Calculated properties

Ba₄O₃ (space group R3̄m, #166) by DFT (PBEsol) => density of states within about 0.4 eV of the Fermi level 0.411 states/eV per atom